{"formula": "LaCuAl3", "sg": "I4mm, #107", "case": "r2SCAN structure", "xc": "DFT-PBEsol", "mean Fermi velocity [×10⁵ m/s]": 7.22}
{"formula": "polar orthorhombic (Pca21) Hf0.5Zr0.5O2 with Gd on 6.25% of the cation sites and compensating vacancies on 1.56% of the O sites", "case": "clamped to the polar phase's (111) plane at -3% biaxial strain, in its own lowest orientation, one quasi-random Hf15Zr15Gd2O63 cell", "xc": "r2SCAN+rVV10", "remark": "not checked against measurements; 4f levels left out", "calculated band gap (counting any defect levels) [eV]": 3.8}
{"formula": "Ru", "sg": "Fm-3m", "case": "interstitial O at the coherent twin boundary on (111)", "xc": "DFT (r2SCAN)", "remark": "not checked against measurements", "segregation energy (on the lowest site in the fault, negative if bound) [eV]": 0.169, "segregation energy (on the lowest site near the fault, negative if bound) [eV]": 0.049}
{"formula": "amorphous InGaO_x (In/Ga = 3/1)", "case": "O atom (neighbours Ga at 1.80 Å (which has 4 O), In at 2.16 Å (6 O), In at 2.18 Å (5 O); 2.98 Å from the defect) at an O vacancy (charge +2; the missing O was bonded to 2 In and 1 Ga; nearest metals In at 2.5 Å, In at 2.6 Å, Ga at 2.9 Å, Ga at 3.1 Å and In at 3.5 Å), 1 eV broadening, energy scale calibrated to ZnO's measured peak", "xc": "LAK with a full core hole on r2SCAN geometries", "remark": "not checked against measurements; a learned potential made the glass", "peak cross-section of the O K-edge absorption (1st of 4 peaks) [Mb]": 0.99, "peak cross-section of the O K-edge absorption (2nd of 4 peaks) [Mb]": 0.72, "peak cross-section of the O K-edge absorption (3rd of 4 peaks) [Mb]": 0.69, "peak cross-section of the O K-edge absorption (4th of 4 peaks) [Mb]": 0.70}
{"formula": "P21/c monoclinic HfO2 with 3.12% Y and 3.12% Gd cation-site substitution and 1.56% compensating O-site vacancies", "case": "stress-free, one quasi-random Hf30YGdO63 cell", "xc": "r2SCAN+rVV10", "remark": "not checked against measurements", "shortest edge of the pseudocubic cell [Å]": 5.112, "middle edge of the pseudocubic cell [Å]": 5.203, "longest edge of the pseudocubic cell [Å]": 5.276}
{"formula": "non-crystalline Si3N4 with 4.3 surface NH2 and 4.3 surface NH per square nanometer", "case": "reaction Mo(NtBu)2(NMe2)2 → MoC12H30N4* (in which the surface's N-Si bond parts; Mo(NtBu)2(NMe2)2 = bis(tert-butylimido)bis(dimethylamido)molybdenum), 2.33 nm² cell", "xc": "HSE06-D3(BJ)//r2SCAN+rVV10", "remark": "r2SCAN+rVV10 missed its lab check on barriers; its edge-sharing tetrahedra may be unusually reactive; one patch of a glass that a learned potential made; the slab has a lower form", "activation barrier (from the adsorbed state) [eV]": 1.31, "transition-state energy (relative to the separated reactants) [eV]": 0.10}
{"formula": "amorphous phase of Si4O5N2", "case": "one NO molecule, at one cell's bottleneck, in a ring of 7 Si, 4 N and 3 O atoms, centred 1.99 Å from the nearest atom of the undisturbed glass, closest contact N to N 2.38 Å", "xc": "r2SCAN+rVV10", "remark": "not checked against measurements; a learned potential made the glass; the search can miss sites where the gas takes an electron or reacts", "barrier to permeation (highest point of the easiest path through the glass, relative to the free gas) [eV]": 0.92, "barrier to diffusion (highest point of the easiest path through the glass, relative to the lowest site) [eV]": 1.30, "zero-point correction to the barrier to permeation [eV]": 0.06}
{"formula": "wz-AlN with a cation-site Y concentration of 8.33%", "case": "stress-free, one quasi-random Al44Y4N48 cell, uniform polarization reversal through the layered hexagonal structure", "xc": "DFT (r2SCAN)", "remark": "not checked against measurements", "switching barrier [meV per formula unit]": 226.4, "energy of the reversed state relative to the start, with the dopants left in place [meV per formula unit]": 0.6}
{"formula": "CoSi2", "sg": "Fm-3m, #225", "case": "silicon vacancy", "xc": "LAK + defect scattering theory", "remark": "not checked against measurements", "residual resistivity in the dilute limit [μΩ cm per at.%]": 19.6}
{"formula": "Si0.5Ge0.5(100)(2×1) at 1 ML Cl coverage (one Cl on each dimer atom)", "case": "Si2H6 adsorbed, 1.22 nm² cell", "xc": "r2SCAN+rVV10", "remark": "not checked against measurements; a lower, reacted state exists; one random arrangement of the alloy", "molecular adsorption energy (negative if bound) [eV]": -0.23}
{"formula": "Al_5 cluster on the clean MgO(100) surface", "case": "unreacted with the surface", "xc": "r2SCAN+rVV10", "remark": "this method missed its lab check; the program warned about an electronic state", "energy of the heaped or upright form less the flat-lying form [eV]": -0.34}
{"formula": "atomic P adsorbed on Al-terminated Al3Ta(110)", "xc": "r2SCAN+rVV10//rev-vdW-DF2", "remark": "the same calculation in rev-vdW-DF2 missed its lab check", "formation energy (against PH3(g) and H2(g)) [eV]": -0.85}
{"formula": "monoclinic HfO2", "case": "substitutional ruthenium on the hafnium site, charge +1, spin 3/2, about C1 symmetry, nucleus: O with 1 Ru at 2.06 Å and 3 Hf at 2.20 to 2.43 Å, 2.06 Å from the atom with the most spin", "xc": "r2SCAN on HSE06 geometries", "quadrupole coupling eQVzz/h of ¹⁷O [MHz]": -3.53, "net spin on the atom (in its Voronoi cell) [electrons]": 0.104}
{"formula": "corundum (Al2O3)", "case": "hydrogen–nitrogen complex (H_i–N_O), charge +1, spin 1/2, about C1 symmetry, nucleus: N with 1 H at 1.03 Å and 4 Al at 1.93 to 2.22 Å, part of the defect and with the most spin", "xc": "r2SCAN on HSE06 geometries", "quadrupole coupling eQVzz/h of ¹⁴N [MHz]": 4.34, "net spin on the atom (in its Voronoi cell) [electrons]": 0.611}
{"formula": "MoF6 adsorbed on Mo(110)", "xc": "detailed balance with unit sticking on r2SCAN+rVV10//rev-vdW-DF2", "remark": "the same calculation in rev-vdW-DF2 missed its lab check on binding energies; an adsorbed state has a lower form, perhaps behind a barrier", "log10 of the desorption rate constant in s⁻¹ (200 °C)": -20.0, "log10 of the desorption rate constant in s⁻¹ (300 °C)": -13.9, "log10 of the desorption rate constant in s⁻¹ (400 °C)": -9.7}
{"formula": "t-phase ZrO2 (P42/nmc) with 6.25% Ba (cation-site basis) and 3.12% compensating O vacancies (O-site basis)", "case": "stress-free, one quasi-random Zr30Ba2O62 cell", "xc": "HSE06 on r2SCAN+rVV10 geometries", "remark": "not checked against measurements; the tetragonal cell is distorted, and is tetragonal only on average", "highest filled level relative to the polar Pca21 phase's (aligned at the anions) [eV]": 0.08, "lowest empty level relative to the polar Pca21 phase's (aligned at the anions) [eV]": 0.19}